Simulation summary

compound & theory & remark & result \\
\hline
amorphous Hf63La37 oxide & r2SCAN+rVV10 & a learned potential made the glass; this method failed its lab check; its conductivities tend to be low & AF thermal conductivity at 600 K 0.894 W/m·K \\
amorphous Zr₀.₇₁Au₀.₁₉Cu₀.₁ & r2SCAN & a learned potential made the glass; not converged & S(300 K) 2.0 μV K⁻¹ \\
amorphous In36Zn35Ge29 oxide & r2SCAN with HSE06's shift & a learned potential made the glass & n (λ = 633 nm) 1.985 \\
amorphous As₀.₂₈Sb₀.₃₆Se₀.₃₆ & r2SCAN+rVV10 & a learned potential made the glass; this method failed its lab check; its conductivities tend to be low & AF thermal conductivity at 100 K 0.151 W/m·K; AF thermal conductivity at 150 K 0.160 W/m·K; AF thermal conductivity at 200 K 0.164 W/m·K; AF thermal conductivity at 250 K 0.166 W/m·K; AF thermal conductivity at 400 K 0.168 W/m·K; AF thermal conductivity at 500 K 0.168 W/m·K \\